DFT results

Q: What does r2SCAN+rVV10 give for Te4S (space group C2)?
A: The average volume per atom is 32.3 Å³/atom.